Simulation summary

wurtzite gallium mononitride, Zr_Ga defect, charge +1 by r²SCAN + T-matrix (remark: not checked against measurements; the defect's scattering is probably a little low; a charged defect's resonance can depend on the cell's size) -> lowest resonant phonon-scattering frequency (sharp or broad, from the scattering phase shifts) 3.8 THz
periclase (magnesium monoxide), Er_Mg defect, charge +1 by r²SCAN + T-matrix (remark: not checked against measurements; the defect's scattering is probably a little low; a charged defect's resonance can depend on the cell's size) -> lowest resonant phonon-scattering frequency (sharp or broad, from the scattering phase shifts) 4.0 THz
4H-carborundum in #186, O_C defect, 4H polytype, hexagonal (h) C site, neutral, O relaxed off the site by HSE06 (partly with r²SCAN force constants) + T-matrix (remark: not checked against measurements; from a small supercell, whose images affect the defect strongly) -> lowest resonant phonon-scattering frequency (sharp or broad, from the scattering phase shifts) 4.2 THz
wurtzite zinc monoxide in #186, P_O defect, charge -1 by r²SCAN + T-matrix (remark: not checked against measurements; the defect's scattering is probably a little low; a charged defect's resonance can depend on the cell's size; the change in the bonds probably reaches beyond the atoms calculated) -> lowest resonant phonon-scattering frequency (sharp or broad, from the scattering phase shifts) 2.5 THz
zinc-blende indium monoarsenide, Ti_In defect, charge +1 by PBEsol (partly with r²SCAN force constants) + T-matrix (remark: not checked against measurements; the defect's scattering is probably a little low; a charged defect's resonance can depend on the cell's size; the host's gap nearly or wholly closes in this functional) -> lowest resonant phonon-scattering frequency (sharp or broad, from the scattering phase shifts) 1.8 THz
zinc-blende AlAs in F-43m, interstitial Fe, neutral, 2 unpaired electrons by HSE06 (partly with r²SCAN force constants) + T-matrix (remark: not checked against measurements; leaves out scattering by the defect's spin or reorientation) -> lowest resonant phonon-scattering frequency (sharp or broad, from the scattering phase shifts) 4.2 THz
β-trisilicon tetranitride in #176, Na_Si defect, charge -3 by PBEsol (partly with r²SCAN force constants) + T-matrix (remark: not checked against measurements; the defect's scattering is probably a little low; a charged defect's resonance can depend on the cell's size; this method makes the pure crystal's conductivity far too high) -> lowest resonant phonon-scattering frequency (sharp or broad, from the scattering phase shifts) 3.5 THz
zinc-blende Ge₀.₅Si₀.₅ in #216, Be_Ge defect, ordered model, charge -2 by r²SCAN + T-matrix (remark: not checked against measurements; the real, disordered material conducts heat much less well) -> lowest resonant phonon-scattering frequency (sharp or broad, from the scattering phase shifts) 4.8 THz
rutile tin(IV) oxide, S_O defect, neutral by HSE06 (partly with r²SCAN force constants) + T-matrix (remark: not checked against measurements) -> lowest resonant phonon-scattering frequency (sharp or broad, from the scattering phase shifts) 3.0 THz
sphalerite-type cadmium(II) telluride, Zn_Cd defect, neutral by r²SCAN + T-matrix (remark: not checked against measurements; a lower structure may have been missed; this charge state may not be the stable one) -> lowest resonant phonon-scattering frequency (sharp or broad, from the scattering phase shifts) 1.6 THz
cubic diindium trioxide, Co_In defect, S6-symmetric In site, neutral by PBEsol (partly with r²SCAN force constants) + T-matrix (remark: not checked against measurements) -> lowest resonant phonon-scattering frequency (sharp or broad, from the scattering phase shifts) 4.6 THz
m-hafnium(IV) oxide, hafnium monovacancy (V_Hf), charge -4 by PBEsol (partly with r²SCAN force constants) + T-matrix (remark: not checked against measurements; the defect's scattering is probably a little low; a charged defect's resonance can depend on the cell's size; the change in the bonds probably reaches beyond the atoms calculated; the host's anharmonic force constants fit less well than usual; a lower structure may have been missed; this charge state may not be the stable one) -> lowest resonant phonon-scattering frequency (sharp or broad, from the scattering phase shifts) 2.9 THz